Calculated properties

DFT-HSE06 run on Cs3CuRb2Sb2 (R-3m) finished: computed smallest direct band-gap energy E_g,dir = 1.81 eV, computed band gap with SOC = 1.36 eV, computed minimum vertical band gap in the presence of SOC = 1.71 eV
DFT-HSE06 run on CrO24P6Sb2V3 (P1) finished: computed smallest direct band-gap energy E_g,dir = 3.06 eV, computed band gap with SOC = 3.02 eV
DFT-HSE06 run on Cs6HBr5 (C2/m) finished: computed smallest direct band-gap energy E_g,dir = 4.23 eV, computed band gap with SOC = 4.16 eV
DFT-r2SCAN run on CaF8Na2Th (I-4m2) finished: computed smallest direct band-gap energy E_g,dir = 7.71 eV, computed band gap with SOC = 7.65 eV